First-principles data

At the LAK on r2SCAN geometries level, an O atom (bonded to 2 In and 2 Zn; 3.70 Å from the defect) at an O vacancy (charge 0; the missing O was bonded to 3 In; nearest metals In at 1.8 Å, In at 1.9 Å, In at 2.7 Å, Zn at 3.0 Å and Zn at 3.3 Å) in indium zinc oxide (amorphous, 1 In per 1 Zn) (remark: such values missed their lab check; a learned potential made the glass) shows a C_Q(¹⁷O) of -1.45 MHz.

At the rev-vdW-DF2 level, the reaction Rh(acac)(cod)* → Rh(acac)* + cod* on Rh(111) precovered with 10.2 Si per nm² (1.57 nm² cell, acac: acetylacetonate, cod: 1,5-cyclooctadiene) (remark: this method missed its lab check on clean surfaces' barriers; the barrier may be far too high, as the path may not begin at the reactant's lowest pose; the surface itself rearranges; the clean surface's value is doubtful; only an estimate, as no saddle converged; it binds differently on the clean surface) shows an E_TS(covered) − E_TS(clean), both relative to the gas phase of -0.82 eV.

According to r2SCAN+rVV10//rev-vdW-DF2, an adlayer of AlCl on W(110) (1.14 nm² cell) (remark: not checked against measurements; a forced packing, past saturation) has a mean adsorption energy (per adsorbate, negative for favorable adsorption) at a surface density of 13.2 nm⁻² of -2.90 eV.

According to r2SCAN + T-matrix and Boltzmann transport, C-site Al in 4H-SiC (4H structure, defect on C_h with net charge +1 and 2 unpaired electrons, carrier scattering not included, 1e20 defects per cm³, mean over crystal directions) (remark: this method missed its lab check on dopants that give free carriers; leaves out scattering by the defect's spin or reorientation) has a κ_L (300 K, defect mass perturbation only) of 373 W/m·K.